## OH-terminated α-cristobalite SiO₂(101) with 4.9 single Si-OH groups per nm², band of the O-H stretch of weakly hydrogen-bonded OH bonded to Si (the higher in wavenumber of 2 such; 2 modes per cell) at the reacting site before the step O-H* + SiMe3(OEt) → O-SiMe2(OEt)* + CH4, computational cell 1.6 nm² in area
r2SCAN+rVV10 results
remark: such values missed their lab check in r2SCAN+rVV10
intensity-weighted band center in the harmonic approximation: 3773 cm^-1
harmonic frequency of the deuterated isotopologue (D replacing H): 2748 cm^-1